Calculated properties

Crystal; Space group; Functional; Cell volume per atom [Å3/atom]
BaPt2Zn2; I4/mmm, No. 139; r2SCAN+SOC; 21
AuGeSb; P3m1, No. 156; BEEF-vdW; 23
GaAl2PSb2; P3m1, No. 156; PET-OMAD-S (machine-learned potential); 26
Sr2LaAgF8; I4/mmm, No. 139; HSE06; 16